Calculated properties

GaNbO$_4$ (F$\bar{4}$3m); MACE-MPA-0 (machine-learned potential); bulk modulus K 78 GPa
Mg2NiZn3 (R-3m); DFT (PBEsol) (remark: without LO-TO splitting); ω$_{max}$(Γ) 304 1/cm
Zr$_3$W (Pm$\bar{3}$n); TM; electronic DOS in a window of about ±0.2 eV centered on the Fermi energy 1.608 states/eV per atom
LaAgCdSb$_2$ (P3m1); SCAN; calculated lowest direct bandgap 0.539 eV
BeCdHgSe$_3$ (P3m1); HSE06 hybrid DFT; calculated lowest direct bandgap 1.262 eV
CaHe2HfF6 (Fm-3m); DFT (PBEsol); VRH shear modulus G 24.69 GPa; Hill-averaged Young's modulus 65.13 GPa; elastic stiffness constant C$_{11}$ 154.8 GPa; elastic stiffness constant C$_{12}$ 12.60 GPa; elastic stiffness constant C$_{44}$ 9.85 GPa
SrGeO3 (Pm-3m); GAM; electronic DOS in a window of about ±0.2 eV centered on the Fermi energy 0.130 states/eV per atom
Zn$_6$STe$_5$ (C222); DFT-LDA; volume per atom 25.7 Å3/atom
Co$_3$TlAl$_2$ (P4/mmm), fixed Co$_3$GeAl$_2$ cell; HSE06 hybrid DFT; frequency of the lowest Γ-point optical mode (negative values denote imaginary frequencies) 115.1 1/cm
Ba4BiAsO8 (Cmmm); DFT (PBEsol); average electron effective mass 0.51 mₑ
La$_6$Te$_4$SO (C2/m); r2SCAN meta-GGA (remark: without LO-TO splitting); ω$_{max}$(Γ) 254 1/cm
V$_3$C$_2$Si (P6$_3$/mmc); r2SCAN+SOC; electronic DOS in a window of about ±0.4 eV centered on the Fermi energy 0.674 states/eV per atom
NiSe2 (P-3m1), -2.4% biaxial strain in the (0001) plane; HSE06+D3(BJ); calculated band gap E$_g$ 0.00 eV
InGaBSb$_3$ (Cm); PET-MAD-S 1.6 (machine-learned potential) (remark: without LO-TO splitting); ω$_{max}$(Γ) 529 1/cm
BaSrLaNbO$_6$ (Cm); GAM (remark: doubtful); average electron effective mass 1.42 mₑ
RbAuSeS$_2$ (C2/c); r2SCAN+D3(BJ)-ATM; harmonic mean of the directional hole effective masses 1.355 mₑ
Mg$_4$RhCu$_3$ (P4/mmm); PET-MAD-S 1.6 (machine-learned potential); bulk modulus K 85 GPa
SrAgIn (Imm2); HSE12s; electronic DOS in a window of about ±0.4 eV centered on the Fermi energy 0.471 states/eV per atom
ordered Sn$_{0.25}$Si$_{0.375}$Ge$_{0.375}$ (Pm); DFT (PBEsol); ΔE$_f$ 0.08 eV per atom
MoP2 (Cmc21); DFT-LDA; electronic DOS in a window of about ±0.2 eV centered on the Fermi energy 0.165 states/eV per atom
LaInCN$_2$O$_2$ (P3m1), fixed LaYCN$_2$O$_2$ cell; DFT (PBEsol); static relative permittivity 22.0
Zn$_2$GaNO$_2$ (Cmc2$_1$); DFT (PBEsol); ΔE$_f$ -1.17 eV per atom
VRuGa (I4mm); DFT-LDA; calculated band gap E$_g$ 0.00 eV
MnIrCoGe (F$\bar{4}$3m); HSE06 hybrid DFT; volume per atom 13.3 Å3/atom